## α-quartz SiO2 (space group P3221), B on Si's site next to Ge on Si's site, charge -1
r2SCAN results
remark: such values missed their lab check
O 1s E_B(defective) − E_B(pristine) in the initial-state picture for an atom 0.7 Å from the defect centre: -1.59 eV
O 1s E_B(defective) − E_B(pristine) in the initial-state picture for an atom 2.0 Å from the defect centre: -1.88 eV
initial-state O 1s ΔBE referenced to the defect-free host (1 atom, distance to defect center 2.4 Å, algebraic minimum over 2 nonequivalent sites at that distance): -1.94 eV
initial-state chemical shift of the oxygen 1s binding energy, referenced to the perfect lattice, for the atom with the higher value of 2 distinct kinds lying 2.4 Å from the centre of the defect: -0.78 eV
O 1s E_B(defective) − E_B(pristine) in the initial-state picture for an atom 2.6 Å from the defect centre: -1.93 eV
O 1s E_B(defective) − E_B(pristine) in the initial-state picture for an atom 2.7 Å from the defect centre: -0.80 eV

## InGaZnO4 (space group P2/m), W atom occupying an In lattice site next to a Zn-on-Ga antisite, Ga and Zn ordered in rows, charge +2, on the In site with 6 O at 2.15 to 2.21 Å
r2SCAN results
remark: such values missed their lab check
initial-state O 1s core-level binding energy shift relative to the pristine crystal for an atom 3.1 Å from the defect center (2nd highest value among 3 inequivalent site types at that distance): 0.10 eV
initial-state O 1s core-level binding-energy shift relative to the perfect crystal (single atom 3.1 Å from the defect center, highest value among 3 inequivalent sites at that distance): 1.08 eV
O 1s E_B(defective) − E_B(pristine) in the initial-state picture for an atom 3.8 Å from the defect centre: 0.87 eV
O 1s E_B(defective) − E_B(pristine) in the initial-state picture for an atom 3.9 Å from the defect centre: -0.04 eV

## monoclinic HfO2 (space group P21/c), F on O's site next to a vacancy of Hf, charge -3, on the O site with 3 Hf at 2.04 to 2.14 Å
r2SCAN results
remark: such values missed their lab check
initial-state O 1s ΔBE referenced to the defect-free host (1 atom, distance to defect center 3.3 Å, algebraic minimum over 2 nonequivalent sites at that distance): -0.54 eV
initial-state chemical shift of the oxygen 1s binding energy, referenced to the perfect lattice, for the atom with the higher value of 2 distinct kinds lying 3.3 Å from the centre of the defect: -0.44 eV
initial-state O 1s core-level binding energy shift relative to pristine bulk for an atom 3.5 Å from the defect center (3rd highest value among 3 inequivalent site types at that distance): -1.17 eV
initial-state O 1s core-level binding energy shift relative to the pristine crystal for an atom 3.5 Å from the defect center (2nd highest value among 3 inequivalent site types at that distance): -0.49 eV
initial-state O 1s core-level binding-energy shift relative to the perfect crystal (single atom 3.5 Å from the defect center, highest value among 3 inequivalent sites at that distance): -0.40 eV
O 1s E_B(defective) − E_B(pristine) in the initial-state picture for an atom 3.6 Å from the defect centre: -0.39 eV

## α-Al2O3 (space group R-3c), F on O's site next to F on O's site, charge -2
r2SCAN results
remark: such values missed their lab check
O 1s E_B(defective) − E_B(pristine) in the initial-state picture for an atom 2.5 Å from the defect centre: -0.99 eV
O 1s E_B(defective) − E_B(pristine) in the initial-state picture for an atom 2.6 Å from the defect centre: -2.01 eV
initial-state O 1s BE shift vs. pristine bulk (2-atom average, 3.2 Å from defect center, 3rd highest value of 3 site types there): -1.00 eV
initial-state O 1s core-level binding energy shift relative to the pristine crystal for an atom 3.2 Å from the defect center (2nd highest value among 3 inequivalent site types at that distance): -0.85 eV
initial-state O 1s core-level binding-energy shift relative to the perfect crystal (single atom 3.2 Å from the defect center, highest value among 3 inequivalent sites at that distance): -0.71 eV
O 1s E_B(defective) − E_B(pristine) in the initial-state picture for an atom 3.5 Å from the defect centre: -0.68 eV